Calculated properties

compound	symmetry	system	method	remark	result
[WOF4(OH)]²⁻(aq)	-	doublet state, octahedral geometry	B3LYP-D4/C-PCM with no outer waters	-	shortest W–F bond distance 1.991 Å; maximum bond length r_max(W–F) 2.043 Å; tungsten–oxo bond distance 1.746 Å; W–O(hydroxo) bond length 1.994 Å
wurtzite GaN	P63mc	As on N's site next to interstitial Li, in its lowest form at each charge	r²SCAN	the pair may not be bound; one charge would lose its carrier to a band; not checked against measurements	(+1/+2) CTL above the VBM -0.22 eV; pressure coefficient of the energy separation from the VBM up to the (+2/+1) level -3 meV/GPa; shift per unit pressure of the (+2/+1) trap depth measured from the conduction band edge, EC − ET 39 meV/GPa
bare Al(111) substrate	-	ordered monolayer of the phosphonic acid C6H7O3P (R-PO(OH)2 → RPO3* + H2, R = phenyl)	rev-vdW-DF2	not checked against measurements; a thicker slab binds a little more weakly; a small difference, which magnifies errors; at one density or more, the molecules pull a cation off the surface, and may etch it	energy change per molecule added on taking the packing density from 4.15 to 4.84 per nm² (negative if energy is released) -8.2 eV
4H-SiC	P63mc	B on C's site next to P on Si's site, 4H polytype, charge +1, spin 1/2, on the quasi-cubic site of C and the quasi-cubic site of Si, about C1 symmetry, nucleus: Si with 3 C at 1.88 to 1.90 Å and 1 B at 1.95 Å, 1.95 Å from the atom with the most spin	DD-PBE0 on HSE06 geometries	the isotropic part lacks core polarization	isotropic ²⁹Si hyperfine parameter A_iso 17.0 MHz; anisotropic ²⁹Si hyperfine constant b (A∥ = a + 2b) 0.36 MHz